With r2SCAN, from the optical spectrum, we obtain for L21 ScAu2In an intraband plasma frequency of 6.13 eV.
With r2SCAN+rVV10, we obtain for orthorhombic Ca2SnS4 (Ama2) an E_form of -1.6 eV per atom.
With r2SCAN+rVV10, from the optical spectrum, we obtain for hexagonal Mg2GaN (P63/mmc) an intraband plasma frequency of 4.80 eV.
Calculations on YAgBi2 (P4/nmm) with isotropic Eliashberg theory in PBEsol yield a superconducting critical temperature T_c from the isotropic Eliashberg equations of 0.0 K.
With DFT-r2SCAN, we obtain for rhombohedral CaGeF (R-3m) a computed E_g of 1.4 eV.
Calculations on TcBeGa2 (I4/mmm) with DFT-r2SCAN yield an average volume per atom of 13 Å³ per atom.
With r2SCAN+rVV10, we obtain for orthorhombic TlInSnTe4 (I222) an E_form of -0.3 eV per atom.
With r2SCAN+rVV10, we obtain for monoclinic Cs2TeSe3 (Cm) a density of 4.30 g/cm^3 and a cohesion energy of 2.87 eV per atom.
Calculations on hexagonal Ca2HgN (P63/mmc) with r2SCAN+rVV10 yield a density of 5.76 g/cm^3, a decomposition energy (negative if stable) of 29 meV per atom, a cohesion energy of 3.32 eV per atom and a DOS at the Fermi level of 0.36 per eV per atom.
With r2SCAN+rVV10, we obtain for tetragonal Na2BaSbH (P4/mmm) an averaged effective mass of the heavier carrier type (electron or hole) of 0.41 m_0 and an electron vs. hole anisotropy contrast of 12.2.
With DFT-HSE06, we obtain for monoclinic Cs2Si2Se5 (C2/c) a computed smallest direct band-gap energy E_g,dir of 3.19 eV.
With DFT (LDA), we obtain for hexagonal Y3Ag2Hg3 (P-62m) a magnetic moment per atom of 0.0 Bohr magnetons per atom.